Gd<sub>2</sub>PtAl<sub>4</sub>Ge<sub>2</sub> (gadolinium platinum aluminum germanide) (space group #139) by r2SCAN → density of states at the Fermi level 0.34 per eV per atom
SrPd<sub>6</sub>SiAs<sub>3</sub> (space group #187) by r2SCAN → density of states at the Fermi level 0.57 per eV per atom